Computed values

## Ti5C4O2 (C2/m, no. 12)
r²SCAN results
ΔH_f: -1.50 eV/atom

## CeMn2Hf2O8 (C2/m, no. 12)
HSE results
ΔH_f: -3.00 eV/atom

## Nowotny–Juza LiCdP
r2SCAN+rVV10 results
ΔH_f: -0.56 eV/atom

## BaTiNb2Ge2Sb2 (Fmmm, no. 69)
r2SCAN+rVV10 results
ΔH_f: -0.54 eV/atom

## In2Ti3O7 (P21/m, no. 11)
rev-vdW-DF2 results
ΔH_f: -2.61 eV/atom

## Ti3SnO8 (P2, no. 3)
r²SCAN results
ΔH_f: -2.94 eV/atom

## calcia (CaO) (P4/mmm, no. 123)
r²SCAN results
ΔH_f: -3.14 eV/atom
experiment: CaO (cubic, Fm-3m): formation enthalpy = -634.9 kJ/mol (298 K)

## Zr8O3N6 (R-3m)
r²SCAN results
ΔH_f: -2.29 eV/atom

## NaSbS2 (R-3)
HSE results
ΔH_f: -0.72 eV/atom

## Mg11InSe8S4 (P1)
HSEsol results
ΔH_f: -1.35 eV/atom

## Ca10Ac5P4NI20 (P1, no. 1)
r²SCAN results
ΔH_f: -1.77 eV/atom

## LiSrSb (P63/mmc, no. 194)
r²SCAN results
ΔH_f: -1.13 eV/atom

## V3C2 (R-3c, no. 167)
r²SCAN results
ΔH_f: -0.57 eV/atom

## V3AuC2 (P-3m1)
r²SCAN results
ΔH_f: -0.51 eV/atom

## orthorhombic lead hafnate (Pbam, no. 55)
r²SCAN results
ΔH_f: -2.76 eV/atom

## Ru3B (P-3m1, no. 164)
r²SCAN results
ΔH_f: -0.11 eV/atom